Computed values

Within r²SCAN, Si2GeO6 [C222] is found to have a CBM effective mass of 0.54 m0.
L10 ZnPt (ε_biax = +1% in the (001) plane) was studied in GGA-PBE, where its lattice strain perpendicular to the (001) planes equals -1.564 %.
Within MACE-MPA-0 (machine-learned potential), SiGe [P3m1] (pressurized to 4 GPa) is found to have an average volume per atom of 20.8 Å³ per atom.
A sheet of Zr2S3Se (+1.6% biaxial strain in its plane) was studied in LDA+SOC (remark: doubtful), where its CBM effective mass equals 2.05 m0.